DFT results

Formula	System	Theory	Remark	Minimum O(molecule)–Al(surface) distance [angstrom]	z-position of the precursor Mo relative to the top heavy atom of the undisturbed layer [angstrom]	net QTAIM (Bader) charge of the adsorbed species [e]
amorphous Al2O3 with 7.2 OH per nm²	Mo(CO)6 adsorbed on a full inhibitor layer of acetic acid (bound by AcOH + OH* → C2H3O2* + H2O; 5.4 per nm²), less one molecule per cell,, 1.11 nm² cell	r²SCAN+rVV10	one patch of a glass that a learned potential made; the reference layer relaxed to a lower form; the slab has a lower form	3.11	0.6	-0.03